DFT results

Ni₂₃B₆ [Fm-3m]; r2SCAN meta-GGA; elastic constant (C11) 357 GPa; elastic constant (C12) 180 GPa; elastic constant (C44) 103 GPa
NiCrTe4 [C2/m]; r²SCAN+rVV10; elastic constant (C11) 48.8 GPa; elastic constant (C12) 24.0 GPa; elastic constant (C13) 40.4 GPa; elastic constant (C22) 89.8 GPa; elastic constant (C23) 38.0 GPa; elastic constant (C33) 56.3 GPa
C22H26Br2N2O2 [P-1]; r²SCAN+rVV10; elastic constant (C24) -1.7 GPa; elastic constant (C25) 0.7 GPa; elastic constant (C26) 1.8 GPa; elastic constant (C34) -11.6 GPa; elastic constant (C35) -6.2 GPa; elastic constant (C36) 3.3 GPa
Sr₄AlGe₃ [Pmm2]; r2SCAN meta-GGA; elastic constant (C11) 85.4 GPa; elastic constant (C12) 22.8 GPa; elastic constant (C13) 18.0 GPa; elastic constant (C22) 78.4 GPa; elastic constant (C23) 22.0 GPa; elastic constant (C33) 70.9 GPa
BaCu4As2 [Cmmm]; r2SCAN meta-GGA; elastic constant (C11) 139 GPa; elastic constant (C12) 60.7 GPa; elastic constant (C13) 20.1 GPa; elastic constant (C22) 88.4 GPa; elastic constant (C23) 48.7 GPa; elastic constant (C33) 138 GPa
C3H5LiO4 [P21/c]; r²SCAN+rVV10; elastic constant (C46) 2.9 GPa
AuGe₁₂Si₁₆P₃ [P1]; r2SCAN meta-GGA; elastic constant (C44) 55.2 GPa; elastic constant (C55) 63.2 GPa; elastic constant (C66) 54.5 GPa; elastic constant (C14) -1.8 GPa; elastic constant (C15) -3.1 GPa; elastic constant (C16) -12.8 GPa
Hf₂Nb₃Si₄ [P2₁/c]; r2SCAN meta-GGA; elastic constant (C46) -1.8 GPa
Mn₃Se₄ [P-1]; r2SCAN meta-GGA; elastic constant (C24) 8.2 GPa; elastic constant (C25) 3.3 GPa; elastic constant (C26) -8.5 GPa; elastic constant (C34) -0.1 GPa; elastic constant (C35) 5.3 GPa; elastic constant (C36) -7.3 GPa
Sr₂GdRuO₆ [C2/m]; r2SCAN meta-GGA; elastic constant (C11) 244 GPa; elastic constant (C12) 75.6 GPa; elastic constant (C13) 116 GPa; elastic constant (C22) 234 GPa; elastic constant (C23) 116 GPa; elastic constant (C33) 231 GPa
CeZnB₅O₁₀ [P2₁/c]; r²SCAN+U; elastic constant (C44) 94.5 GPa; elastic constant (C55) 87.3 GPa; elastic constant (C66) 85.1 GPa; elastic constant (C15) 40.0 GPa; elastic constant (C25) 5.8 GPa; elastic constant (C35) 5.4 GPa
BaGd₂S₄ [Pnma]; r²SCAN+rVV10; elastic constant (C44) 40.7 GPa; elastic constant (C55) 26.9 GPa; elastic constant (C66) 34.4 GPa
NiCu₈Au₂ [C2/m]; r2SCAN meta-GGA; elastic constant (C46) -0.8 GPa
Rh₂Cd₅ [Pbam]; r2SCAN meta-GGA; elastic constant (C11) 157 GPa; elastic constant (C12) 74.9 GPa; elastic constant (C13) 74.5 GPa; elastic constant (C22) 161 GPa; elastic constant (C23) 87.3 GPa; elastic constant (C33) 149 GPa
MgNi₄Si₂ [I4/mcm]; r2SCAN meta-GGA; elastic constant (C11) 226 GPa; elastic constant (C12) 124 GPa; elastic constant (C13) 146 GPa; elastic constant (C33) 266 GPa; elastic constant (C44) 71.5 GPa; elastic constant (C66) 20.1 GPa
Pd₈Cu₂Ge [C2/m]; r2SCAN meta-GGA; elastic constant (C44) 68.8 GPa; elastic constant (C55) 26.7 GPa; elastic constant (C66) 60.4 GPa; elastic constant (C15) -28.3 GPa; elastic constant (C25) -5.6 GPa; elastic constant (C35) 22.3 GPa
MgZn2-type ZrTc₂; r2SCAN meta-GGA; elastic constant (C11) 273 GPa; elastic constant (C12) 223 GPa; elastic constant (C13) 189 GPa; elastic constant (C33) 303 GPa; elastic constant (C44) 35.0 GPa
Co₂(AsO₄)(OH) [Pnnm]; r²SCAN+U; elastic constant (C44) 35.5 GPa; elastic constant (C55) 25.2 GPa; elastic constant (C66) 53.5 GPa
ordered Zr₀.₅Ti₀.₅Fe₂ [F-43m]; r2SCAN meta-GGA; elastic constant (C11) 235 GPa; elastic constant (C12) 94.9 GPa; elastic constant (C44) 97.9 GPa
double perovskite Tb₂NiMnO₆; r²SCAN+U; elastic constant (C46) 1.0 GPa
La₂RuIr₃Sb₄ [P-4m2]; r2SCAN meta-GGA; elastic constant (C11) 198 GPa; elastic constant (C12) 105 GPa; elastic constant (C13) 114 GPa; elastic constant (C33) 213 GPa; elastic constant (C44) 52.8 GPa; elastic constant (C66) 57.4 GPa
NiMnTi₂O₆ [R3]; r²SCAN+U; elastic constant (C15) 6.5 GPa
CaTi(BO3)2 [R-3]; r2SCAN meta-GGA; elastic constant (C15) -16.8 GPa
LiNd₂OsO₆ [P2₁/c]; r2SCAN meta-GGA; elastic constant (C11) 204 GPa; elastic constant (C12) 91.5 GPa; elastic constant (C13) 88.4 GPa; elastic constant (C22) 152 GPa; elastic constant (C23) 97.1 GPa; elastic constant (C33) 212 GPa